With r2SCAN+D3, we obtain for KSb4F13 (I4/m) a density of 4.61 g/cc and an energy above the convex hull of competing phases of 64 meV/atom. Experimentally, KSb4F13 (I-4) has a density of 4.32 g/cm³ (measured density). With r2SCAN+rVV10, we obtain for Fr2NaAlI6 (Fm-3m, No. 225) a density of 5.15 g/cc and an energy above the convex hull of competing phases of 62 meV/atom. Calculations on α-HfNI with rev-vdW-DF2 yield a density of 7.40 g/cc and an energy above the convex hull of competing phases of -107 meV/atom. With r2SCAN+rVV10, we obtain for RhTeCl (C2/m, No. 12) a density of 6.17 g/cc and an E_coh of 3.91 eV per atom.